{"compound": "hafnium zirconium tin sulfide (HfZrSn2S8)", "space_group": "No. 6", "method": "PBE+D3(BJ)", "lattice constant a [Å]": 8.553, "lattice constant b [Å]": 3.641, "lattice constant c [Å]": 8.645, "density [g/cm³]": 4.730, "mean distance to the nearest neighbour [Å]": 2.543, "β of the conventional cell [°]": 95.12}
{"compound": "antifluorite magnesium plumbide", "method": "r2SCAN meta-GGA", "lattice constant a [Å]": 6.821, "density [g/cm³]": 5.355, "mean distance to the nearest neighbour [Å]": 2.953, "shortest distance from Pb to its first shell of neighbours [Å]": 2.953, "longest distance from Pb to its first shell of neighbours [Å]": 2.953, "experiment": "a = 6.836 Å (300 K), density = 5.1 g/cm³ (antifluorite)"}